First-principles data

β-yttrium fluoride, carbon interstitial defect / DD-RSH-CAM (remark: a lower state may be missing; the host's gap may be too wide; the guest may have taken a host atom's site; this method missed its lab check) / transition level (3-/4-) above E_v 10.31 eV / transition level (3-/4-) below E_c 3.20 eV